{"compound": "low-density non-crystalline InGaZnO₄ (mass density 5.53 g/cm³)", "system": "O atom (bonded to 1 In, 1 Ga and 1 Zn; 2.78 Å from the defect) at an O vacancy holding two H (charge 0; as two H on metals; the missing O was bonded to 1 In and 2 Ga; nearest metals Ga at 1.6 Å, In at 2.2 Å, Ga at 2.5 Å, Zn at 2.9 Å and Ga at 3.6 Å)", "method": "r2SCAN", "remark": "such values missed their lab check; a learned potential made the glass", "¹⁷O C_Q [MHz]": 5.32, "quadrupolar asymmetry parameter ηQ": 0.43}